compound & case & functional & remark & reaction energy per H2O taken up by the bare film (negative if exothermic) [eV] \\
\hline
freestanding Hf0.5Zr0.5O2 membrane with (112) faces and 8 cation layers, derived from the tetragonal P42/nmc polymorph & indexed on a 3.6 × 3.6 × 5.2 Å cell, Hf and Zr in alternate planes, with 2 H2O taken up on each face per 37 Å² cell & LDA on r2SCAN+rVV10 geometries & the same calculation in r2SCAN+rVV10 missed its lab check; it may have no barrier to the lower form; rough, as the bare film leaves this phase; only metastable & -1.806 \\
a free-standing (001) film of 6 cation layers cut from tetragonal (P42/nmc) HfO2 & indexed on a 3.6 × 3.6 × 5.2 Å cell, with 1 H2O taken up on each face per 25 Å² cell & r2SCAN on r2SCAN+rVV10 geometries & the same calculation in r2SCAN+rVV10 missed its lab check; the film left that phase as it relaxed, and what it became depends on the search & -2.187 \\
a free-standing (110) film of 8 cation layers cut from cubic (Fm-3m) ZrO2 & with 3 H2O taken up on each face per 36 Å² cell & one-shot HSE06 on r2SCAN+rVV10 orbitals and geometries & the same calculation in r2SCAN+rVV10 missed its lab check; the film left that phase as it relaxed, and what it became depends on the search; rough, as the bare film leaves this phase & -1.256 \\